Q: What does DFT-LDA give for trigonal S2Ti in P-3m1, No. 164 (+1.5% biaxial strain in the (0001) plane)?
A: The min. optical phonon freq. at Γ (imag. as negative) is 164.4 cm-1.

Task: estimate the r2SCAN+D3(BJ) result for InGaSe2 in P4/mmm.
Answer: V/N 23 Å3/atom